Compound & Space group & Theory & Near-Fermi-level density of states (DOS, window half-width ≈ 0.2 eV) [states/eV per atom] \\
\hline
AgTa4 & I4/m & BEEF-vdW & 0.837 \\